Calculated properties

FeGaSi (F4̄3m) by HSEsol → calculated band-gap energy 0.00 eV
AlCuLu (P6₃/mmc) by DFT (PBEsol) → E_form -0.38 eV atom⁻¹
AuGaSe2 (P-4m2) by BEEF-vdW → calculated band-gap energy 0.00 eV
In₂O₆SnZn (R3̄) by vdW-DF (remark: doubtful) → reciprocal of the direction-averaged inverse hole effective mass 1.815 m0
pyrochlore scandium disilicate, (111)-plane biaxial strain: -3% by DD-RSH-CAM → calculated smallest direct gap 7.696 eV
ordered Sn₀.₂₅Ge₀.₇₅Se₂ (C2) by r2SCAN meta-GGA → ε(0) 9.4
Br₆PbSnTl₂ (R3) by BLYP → E_form -1.09 eV atom⁻¹
Al₃BInP₅ (R3m) by HSE06 hybrid DFT → calculated band-gap energy 1.00 eV
AgAuNi₂Si₄Sr₂ (C222) by HSEsol → volume per atom 17.7 Å³ per atom
Al₅As₃InP₃ (P3m1), (0001)-plane biaxial strain: -3% by r2SCAN meta-GGA → minimum optical phonon frequency ω_min at the Γ point (imaginary modes negative) 38.41 1/cm
Rb₂Te (rubidium telluride) (P4/nmm) by HSE06 hybrid DFT → volume per atom 48.1 Å³ per atom
CPb₅SiSn (I4̄) by AM05 → density of states within about 0.4 eV of the Fermi energy 0.282 states/eV per atom